DFT results

monoclinic hafnia (space group #14), Mg-on-Hf substitution complexed with a S-on-O substitution, in its lowest form at each charge; HSE06 (remark: its two charges lie on unlike sites or axes; a charge isn't stable at this strain; not checked against measurements); thermodynamic transition level ε(0/-2) relative to the valence band maximum, uniaxial stress along [100] giving -1% strain: 2.597 eV